First-principles data

Calculations on a neutral native Pt interstitial (Pt_{i}) in trigonal SrPt2O6 in P-31m, No. 162 (27-atom supercell) with optB88-vdW yield a density of electronic states g(E) within roughly 0.4 eV on either side of the Fermi level of 0.456 states/eV per atom.
With vdW-DF-cx, we obtain for a neutral B interstitial in Y8Ru in P-62m (27-atom cell, Y-rich) (remark: doubtful: it includes the strain energy of another functional's geometry) a defect formation energy of 0.1 eV.
With r2SCAN meta-GGA, we obtain for substitutional Cd on the Li site (Cd_{Li}) in rhombohedral ordered K2.5Li0.5Sb in R-3m, No. 166 (sublattice concentration 1/4) a calculated maximum gap around the Fermi energy of 0.970 eV and a calculated energy gap between occupied and unoccupied states of 0.000 eV.
With r2SCAN meta-GGA, we obtain for a (110)-oriented monoclinic Sc2CrF8 surface in C2/m, No. 12 (15.3-Å-thick slab) a VBM depth below vacuum of 5.6 eV.
Calculations on tetragonal MoCo3Ni4 in I4/mmm, No. 139 with DFT (PBEsol) yield a polycrystalline transverse sound velocity of 3.442 km s⁻¹ and a Debye temperature from elastic constants of 516.2 K.
Calculations on a neutral N interstitial in Pd4In3Al in R3 (32-atom cell, from the pure elements) with DFT (PBEsol) (remark: doubtful) yield a defect formation energy of 2.2 eV.
With PET-OMat-S (machine-learned potential), we obtain for tetragonal Pb2CdSSe2 in I4mm, No. 107 (remark: without LO-TO splitting) a highest optical phonon frequency at Γ of 181 1/cm.
With r2SCAN meta-GGA, we obtain for a neutral As-on-Rh antisite (4-fold site) in MnRh6SiAs3 in P-6m2 (33-atom cell, from the pure elements) a defect formation energy of 3.3 eV.
With r2SCAN meta-GGA, we obtain for substitutional Ca on the Mg site (Ca_{Mg}) in tetragonal MgVO2 in I4_1/amd, No. 141 (sublattice concentration 1/8) a length of lattice vector a of 6.084 angstrom, a c of 8.532 angstrom, an average distance from the dopant site to its 6 nearest neighbors of 2.221 angstrom and a change in cell volume per atom of 2.799 %.
Calculations on a neutral Br vacancy defect (Vac_{Br}) in tetragonal Rb2MgCl2Br2 in I4/mmm, No. 139 (35-atom supercell, referenced to the pure elements) with PET-OMat-S (machine-learned potential) yield a defect formation energy of 3.2 eV.
With r2SCAN+D3(BJ)-ATM, we obtain for a (100)-oriented orthorhombic ordered GaP0.4Sb0.6 surface in Imm2, No. 44 (8.3-Å-thick slab) a CBM depth below vacuum of 4.0 eV.
With r2SCAN+rVV10, we obtain for a (001)-oriented orthorhombic LiO surface in Pnma, No. 62 (12.3-Å-thick slab) a VBM depth below vacuum of 4.1 eV.